Computed values

formula  symmetry  method  remark  formation energy [eV per atom]  measured
Ba1 Ca1 Te2  No. 123  r2SCAN-L  -  -1.86  -
Ag2 Au3 In1  No. 187  PBEsol  -  0.02  -
Al2 Bi1 P1  No. 122  r2SCAN+D3(BJ)  doubtful: it includes the strain energy of another functional's geometry  -0.30  -
As5 In6 P1  No. 21  MS-B86bl  doubtful: it includes the strain energy of another functional's geometry  -0.23  -
Cd2 Mg2 S1 Se3  No. 156  PBEsol  -  -0.92  -
P1 Sb1 Zr2  No. 194  rSCAN  -  -1.30  -
Bi2 S1 Se2  No. 12  LDA  -  -0.39  -
Al2 Hf1 N1  No. 71  PBEsol  -  -0.61  -
Cd2 S1 Se2 Sn2 Te1  No. 25  HSE06  -  -0.42  -
O7 Sc2 Si2  No. 14  PBEsol  -  -3.24  -
H1 I1 N2 Sr4  No. 166  optB88-vdW  -  -1.15  -
P1 Rh1 Ru1  No. 216  PBEsol  -  -0.58  -
Ca1 Cl4  No. 2  WC  doubtful: it includes the strain energy of another functional's geometry  -1.48  -
YZn2Ga  Amm2  PBEsol  -  -0.47  -
Ca6 S8 Zr1  No. 225  SCAN  -  -2.34  -
SrBaMgPAs  Cmc21  PBEsol  -  -1.04  -
Au2 Mg1 O4 Si1  No. 12  PBEsol  -  -1.69  -
N1 Na1 O3  No. 155  SevenNet-0 (machine-learned potential)  -  -0.98  N1 Na1 O3 (R-3c): formation enthalpy = -467.9 kJ/mol (298 K)
Ag1 La1 Na1 Y1  No. 99  optPBE-vdW  -  -0.05  -
Ni5 Sn1  No. 65  rev-vdW-DF2  -  -0.10  -
Ge1 O1 P2 Ti1  No. 9  HSE06  -  -0.77  -
Be1 Mg2 Se4 Zn1  No. 121  PET-MAD-S 1.6+D3(BJ) (machine-learned potential)  -  -1.15  -
Ge1 O8 Si2 Ti1  No. 71  SevenNet-l3i5 (machine-learned potential)  -  -2.41  -
As1 B2 In2 Sb3  No. 115  r2SCAN+SOC  -  0.20  -